Simulation summary

With r2SCAN-D4//PBE0-D3(BJ), we obtain for the gas-phase reaction AlH2(OtBu) → AlH + tBuOH (remark: not checked against measurements) an enthalpy change of the reaction at 298 K of 273.1 kJ/mol.